When Ba-doped tetragonal (P42/nmc) HfO2 with Ba on 3.12% of cation sites and compensating vacancies on 1.56% of O sites (clamped to the polar phase's (111) plane at -3% biaxial strain, in its own lowest orientation, one quasi-random Hf31BaO63 cell) is calculated with r²SCAN+rVV10 (remark: the tetragonal cell is distorted, and is tetragonal only on average), the effective coordination number of Ba is 7.9, the mean bond length of Ba is 2.588 Å, the effective coordination number of Hf is 6.6, the mean bond length of Hf is 2.120 Å, the effective coordination number of O is 3.4 and the mean bond length of O is 2.125 Å.